Crystal & Symmetry & System & Method & Result \\
\hline
Cs2RbSnSb2 & Ibam, no. 72 & 119Sn Mössbauer spectrum & r²SCAN+rVV10 & isomer shift against CaSnO3 or SnO2 (Sn) 2.66 mm/s; quadrupole splitting (Sn) 0.04 mm/s; field gradient Vzz (Sn) -0.41 ×10²¹ V/m²; field gradient's asymmetry (Sn) 0.74 \\
CaIn2GaSn & Cmcm, no. 63 & 119Sn Mössbauer spectrum & r2SCAN & isomer shift against CaSnO3 or SnO2 (Sn) 2.38 mm/s; quadrupole splitting (Sn) -1.23 mm/s; field gradient Vzz (Sn) 13.8 ×10²¹ V/m²; field gradient's asymmetry (Sn) 0.71 \\
Sc4Ru2GaSn & R-3m & 119Sn Mössbauer spectrum & r2SCAN & isomer shift against CaSnO3 or SnO2 (Sn) 1.74 mm/s; quadrupole splitting (Sn) -0.05 mm/s; field gradient Vzz (Sn) 0.57 ×10²¹ V/m²; field gradient's asymmetry (Sn) 0.00 \\
La3RhPd2Sn3 & P-62m & 119Sn Mössbauer spectrum & r2SCAN & isomer shift against CaSnO3 or SnO2 (Sn) 1.79 mm/s; quadrupole splitting (Sn) -0.88 mm/s; field gradient Vzz (Sn) 9.96 ×10²¹ V/m²; field gradient's asymmetry (Sn) 0.66 \\
Zr3TiSn2 & Ibam & 119Sn Mössbauer spectrum & r2SCAN & isomer shift against CaSnO3 or SnO2 (Sn) 1.66 mm/s; quadrupole splitting (Sn) 0.31 mm/s; field gradient Vzz (Sn) -3.69 ×10²¹ V/m² \\
Ca2RhSnGe & C2/m, no. 12 & 119Sn Mössbauer spectrum & r2SCAN & isomer shift against CaSnO3 or SnO2 (Sn) 1.91 mm/s; quadrupole splitting (Sn) -1.00 mm/s; field gradient Vzz (Sn) 12.0 ×10²¹ V/m²; field gradient's asymmetry (Sn) 0.20 \\
TiNb2Sn & Ama2 & 119Sn Mössbauer spectrum & r2SCAN & isomer shift against CaSnO3 or SnO2 (Sn) 1.43 mm/s; quadrupole splitting (Sn) 0.07 mm/s \\
In3SnBr5 & P212121 & 119Sn Mössbauer spectrum & r²SCAN+rVV10 & isomer shift against CaSnO3 or SnO2 (Sn) 3.96 mm/s; quadrupole splitting (Sn) 0.37 mm/s; field gradient Vzz (Sn) -4.22 ×10²¹ V/m²; field gradient's asymmetry (Sn) 0.64 \\
Pr3Sn & Pm-3m, no. 221 & 119Sn Mössbauer spectrum & r2SCAN & isomer shift against CaSnO3 or SnO2 (Sn) 1.74 mm/s; quadrupole splitting (Sn) 0.00 mm/s \\
TiCoPdSn & I-4m2, no. 119 & 119Sn Mössbauer spectrum & r2SCAN & isomer shift against CaSnO3 or SnO2 (Sn) 1.28 mm/s; quadrupole splitting (Sn) -0.78 mm/s; field gradient Vzz (Sn) 9.41 ×10²¹ V/m²; field gradient's asymmetry (Sn) 0.00 \\
Nd3CuSnS7 & P63 & 119Sn Mössbauer spectrum & r2SCAN & isomer shift against CaSnO3 or SnO2 (Sn) 1.34 mm/s; quadrupole splitting (Sn) 0.25 mm/s; field gradient Vzz (Sn) -3.06 ×10²¹ V/m²; field gradient's asymmetry (Sn) 0.00 \\
Sr2Ni4SnSb3 & P-4m2, no. 115 & 119Sn Mössbauer spectrum & r2SCAN & isomer shift against CaSnO3 or SnO2 (Sn) 1.91 mm/s; quadrupole splitting (Sn) 1.51 mm/s; field gradient Vzz (Sn) -18.2 ×10²¹ V/m²; field gradient's asymmetry (Sn) 0.00 \\
Y3Ga2Sn2 & Immm, no. 71 & 119Sn Mössbauer spectrum & r2SCAN & isomer shift against CaSnO3 or SnO2 (Sn) 1.79 mm/s; quadrupole splitting (Sn) 0.84 mm/s; field gradient Vzz (Sn) -9.97 ×10²¹ V/m²; field gradient's asymmetry (Sn) 0.29 \\
CH3NH3SnI3 & Pm, no. 6 & 119Sn Mössbauer spectrum & r²SCAN+rVV10 & isomer shift against CaSnO3 or SnO2 (Sn) 3.77 mm/s; quadrupole splitting (Sn) 0.27 mm/s; field gradient Vzz (Sn) -3.09 ×10²¹ V/m²; field gradient's asymmetry (Sn) 0.54 \\
SnS2O6F2 & P2_1/c, no. 14 & 119Sn Mössbauer spectrum & r²SCAN+rVV10 & isomer shift against CaSnO3 or SnO2 (Sn) 4.19 mm/s; quadrupole splitting (Sn) 0.91 mm/s; field gradient Vzz (Sn) -10.7 ×10²¹ V/m²; field gradient's asymmetry (Sn) 0.34 \\
SnVO4 & Cmmm, no. 65 & 119Sn Mössbauer spectrum & r2SCAN & isomer shift against CaSnO3 or SnO2 (Sn) 0.13 mm/s; quadrupole splitting (Sn) -0.50 mm/s; field gradient Vzz (Sn) 5.61 ×10²¹ V/m²; field gradient's asymmetry (Sn) 0.65 \\